DFT (PBE) gives Ir3CoAl6 (P3m1) (remark: doubtful: it includes the strain energy of another functional's geometry) a ΔEf of -0.66 eV atom⁻¹.
DFT (PBEsol) gives Li8S3O (Pm-3m, No. 221) (+2.25% biaxial strain in the (001) plane, other dimensions held) a CBM effective mass of 0.46 m_0.
DFT (PBEsol) gives TiSiO4 (titanium orthosilicate) (I-4, No. 82) (remark: doubtful) a hole effective mass (harmonic mean over directions) of 1.624 m_0.
DFT (r2SCAN) predicts that Ni6TaGeSi (P-6, No. 174) (on the lattice of Pt6TaGeSi) has an electronic DOS in a window of about ±0.2 eV centered on the Fermi energy of 0.466 states/eV per atom.